Within DFT (r2SCAN), Sr3(BO3)2 (C2/m) is found to have a hole mass (along b) of 1.1 m_e, a hole mass (at 10° from the normal to the bc plane) of 1.4 m_e and a hole mass (at 10° from c) of 13 m_e.
Sr3O(CO4) (I4/mcm) was studied in DFT (r2SCAN), where its hole mass (in the ab plane) equals 2.6 m_e and its hole mass (along c) equals 0.59 m_e.
Ba5P2O2 (Fmmm) was studied in r2SCAN+rVV10, where its hole mass (along c) equals 0.80 m_e, its hole mass (along b) equals 1.3 m_e and its hole mass (along a) equals 1.5 m_e.
Within r2SCAN+rVV10, C13H9N3O6S4 (P-1) is found to have a hole mass (at 21° from the normal to the ac plane) of 4.1 m_e, a hole mass (at 18° from the normal to the ab plane) of 5.7 m_e and a hole mass (at 3° from a) of 16 m_e.
ordered RbK0.5Na0.5O (Ibam) was studied in DFT (r2SCAN), where its hole mass (along a) equals 2.9 m_e, its hole mass (along c) equals 7.7 m_e and its hole mass (along b) equals 17 m_e.
CaAs2O6 (P-31m) was studied in DFT (r2SCAN), where its hole mass (in the ab plane) equals 8.3 m_e and its hole mass (along c) equals 3.8 m_e.
Ba2EuRuO6 (C2/m) was studied in DFT (r2SCAN), where its hole mass (normal to the bc plane) equals 1.3 m_e, its hole mass (along b) equals 1.8 m_e and its hole mass (along c) equals 2.6 m_e.
Li2MgGeO4 (Pmn21) was studied in DFT (r2SCAN), where its hole mass (along a) equals 2.5 m_e, its hole mass (along c) equals 5.2 m_e and its hole mass (along b) equals 24 m_e.
Within DFT (r2SCAN), Ca3In2NpN6 (C2/m) is found to have a hole mass (at 8° from [10−1]) of 3.8 m_e, a hole mass (at 6° from [101]) of 8.7 m_e and a hole mass (along b) of 8.9 m_e.
Within DFT (r2SCAN), Gd5Y11O24 (P1) is found to have a hole mass (at 11° from [101]) of 4.6 m_e, a hole mass (at 3° from [110]) of 6.5 m_e and a hole mass (at 11° from [011]) of 11 m_e.
Within r2SCAN+U+rVV10, NaTl2MnCl6 (I4/m) is found to have a hole mass (in the ab plane) of 2.7 m_e and a hole mass (along c) of 2.6 m_e.
Within DFT (r2SCAN), AgAl(SeO3)2 (Pna2_1) is found to have a hole mass (along b) of 3.0 m_e, a hole mass (along c) of 3.6 m_e and a hole mass (along a) of 5.2 m_e.
C3H7ClOSn (P2_1/c) was studied in r2SCAN+rVV10, where its hole mass (at 2° from c) equals 2.6 m_e, its hole mass (along b) equals 7.7 m_e and its hole mass (at 2° from the normal to the bc plane) equals 9.1 m_e.
Within DFT (r2SCAN), NaPb2AlF8 (P-1) is found to have a hole mass (at 2° from [101]) of 1.8 m_e, a hole mass (at 3° from b) of 3.7 m_e and a hole mass (at 18° from [10−1]) of 27 m_e.
palmierite-type Ba3V2O8 was studied in DFT (r2SCAN), where its hole mass (in the ab plane) equals 5.7 m_e and its hole mass (along c) equals 2.2 m_e.
NASICON-type Li3Fe2(PO4)3 was studied in r2SCAN+U, where its hole mass (in the ab plane) equals 10 m_e and its hole mass (along c) equals 5.1 m_e.
Within r2SCAN+rVV10, Au2SiTe3 (Cc) is found to have a hole mass (at 3° from the normal to the ab plane) of 0.64 m_e, a hole mass (along b) of 1.1 m_e and a hole mass (at 3° from a) of 1.5 m_e.
C5H4ClN3O2 (Pnma) was studied in r2SCAN+rVV10, where its hole mass (along c) equals 4.3 m_e and its hole mass (along b) equals 19 m_e.
C30H35N3O4 (P1) was studied in r2SCAN+rVV10, where its hole mass (at 5° from b) equals 17 m_e and its hole mass (at 3° from a) equals 49 m_e.
FrKAt2 (R-3m) was studied in r2SCAN+rVV10, where its hole mass (in the ab plane) equals 2.3 m_e and its hole mass (along c) equals 2.2 m_e.
Within r2SCAN+U+rVV10, CsNiCoCl6 (P312) is found to have a hole mass (in the ab plane) of 4.8 m_e and a hole mass (along c) of 14 m_e.
Within r2SCAN+rVV10, ordered Cs0.5Na0.5AgI2 (I222) is found to have a hole mass (along b) of 0.47 m_e, a hole mass (along a) of 0.88 m_e and a hole mass (along c) of 1.0 m_e.
Ra2EuBiO6 (C2/m) was studied in DFT (r2SCAN), where its hole mass (at 20° from the normal to the bc plane) equals 1.4 m_e, its hole mass (along b) equals 2.7 m_e and its hole mass (at 15° from [10−1]) equals 3.2 m_e.
Rb2UI4F2 (C2/m) was studied in r2SCAN+U, where its hole mass (along b) equals 1.4 m_e, its hole mass (at 29° from the normal to the ab plane) equals 2.8 m_e and its hole mass (at 3° from [10−1]) equals 5.8 m_e.